Task: estimate the PBEsol result for ordered Hg0.375Zn0.625S0.75Se0.25 (P3m1) ((0001) in-plane biaxial strain of +0.8%).
Answer: theoretical band gap 0.00 eV

Task: estimate the LAK result for BaCaPBr (R-3m).
Answer: theoretical band gap 2.60 eV

Q: What does AM05 give for KCdFBrCl (P1)?
A: The theoretical band gap is 3.66 eV.

Q: What does HSE06 give for In6AlP2Sb5 (R3m)?
A: The theoretical band gap is 0.00 eV.